First-principles data

lithium gallate (space group P4/mmm), (110) slab, 6.4 Å thin film; RPBE+D3; VBM depth below vacuum: 5.4 eV
AlGa₅P₆ (space group Cm), (010) slab, 17.5 Å thin film; HSE06@PBE; VBM depth below vacuum: 5.8 eV
ilmenite-type zinc metagermanate, (112̄0) slab, 10.0 Å thin film; DFT (r2SCAN); VBM depth below vacuum: 7.6 eV
NbVO₅ (space group Cm), (010) slab, 9.2 Å thin film; r2SCAN+D3(BJ)-ATM; VBM depth below vacuum: 7.0 eV
potassium tetrafluoroaluminate, (100)-cut slab, thickness ≈ 7 Å, indices referred to the ordered cell, Cl substituted for the outermost F; HSEsol; VBM depth below vacuum: 8.8 eV
silica, (100)-cut slab, ~8 Å thick; DFT (LDA); VBM depth below vacuum: 8.7 eV
strontium sulfide, (001)-cut slab, ≈12 Å thick, Sr → Ba substitution at the outermost Sr sites; revPBE; VBM depth below vacuum: 3.7 eV
InGa₂Se₂S, 2D sheet; DFT (PBEsol); VBM depth below vacuum: 5.9 eV
BP (space group P63/mmc), sheet, 2 layers; DFT (r2SCAN); VBM depth below vacuum: 5.4 eV
ScYO₃ (space group C2/m), (100) slab, 17.5 Å thin film; DFT (LDA); VBM depth below vacuum: 6.1 eV
aluminum hydride (space group R3̄c), (112̄0) slab, 6.6 Å thin film; DFT (PBE); VBM depth below vacuum: 6.3 eV
2H-tungsten ditelluride (space group P6₃/mmc), 2D sheet, thickness of 2 layers; rSCAN; VBM depth below vacuum: 4.8 eV
vacancy-ordered double perovskite Cs2PtBr6 (space group Fm-3m), (110) surface, 15.6 Å film; DFT (r2SCAN); VBM depth below vacuum: 6.6 eV
TiPtSe2Te2 (space group Cm), sheet, 2 layers; DFT (LDA) (remark: doubtful); VBM depth below vacuum: 5.0 eV
SnSSe (space group P3m1), 2D sheet, thickness of 3 layers; hybrid DFT (HSE06) (remark: doubtful); VBM depth below vacuum: 6.4 eV
ScInAlN₃ (space group P3m1), (112̄0) slab, 9.4 Å thin film; PW91; VBM depth below vacuum: 4.4 eV
cesium hexafluoroantimonate (space group R3̄), (112̄0) slab, 7.6 Å thin film; DFT (LDA); VBM depth below vacuum: 9.9 eV
zirconium diphosphide (space group Pnma), (010) slab, 5.2 Å thin film; RPBE; VBM depth below vacuum: 3.9 eV
cubic mercury telluride (space group F4̄3m), (110) slab, 13.8 Å thin film; hybrid DFT (HSE06); VBM depth below vacuum: 5.2 eV [measured: HgTe (F-43m): ionisation energy = 5.5 eV (photoelectric threshold)]
AlBN₂ (space group P3m1), (112̄0) slab, 8.6 Å thin film; HSE06@PBE; VBM depth below vacuum: 6.0 eV
1T-germanium diiodide, 2D sheet, thickness of 3 layers; r2SCAN+rVV10; VBM depth below vacuum: 6.0 eV
HgMg₂SeTe₂ (space group Imm2), (100) slab, 4.5 Å thin film; HSE06@PBE; VBM depth below vacuum: 6.0 eV
monoclinic zirconia (space group P2₁/c), (010) slab, 5.2 Å thin film; DFT (LDA); VBM depth below vacuum: 4.2 eV
InAl₂PAs₂ (space group Imm2), (100) slab, 8.2 Å thin film; AM05; VBM depth below vacuum: 5.2 eV
In3NP2 (space group P3m1), (11-20) surface, 5.9 Å film; DFT (PBEsol); VBM depth below vacuum: 5.1 eV
3R-MoSSe, 2D sheet, thickness 1 layer; DFT (PBE) (remark: doubtful); VBM depth below vacuum: 5.2 eV
Cs2O (space group R-3m), (11-20) surface, 6.4 Å film; DFT (PBE); VBM depth below vacuum: 2.3 eV
rock-salt rubidium bromide (space group Fm3̄m), (001) slab, 17.0 Å thin film; DFT (LDA); VBM depth below vacuum: 5.8 eV
gallium(II) sulfide (space group R3̄m), 2D sheet, thickness of 2 layers; DFT (LDA); VBM depth below vacuum: 6.0 eV [measured: GaS (P63/mmc): ionisation energy = 6.5 eV]
Hf₂Sn₂TeS₃Se₄, 2D sheet; WC (remark: doubtful); VBM depth below vacuum: 6.0 eV
PbSe, sheet; LAK (remark: doubtful); VBM depth below vacuum: 6.7 eV
WMoS2Te2, sheet, under +2.4% of biaxial strain in its plane; optB86b-vdW; VBM depth below vacuum: 5.3 eV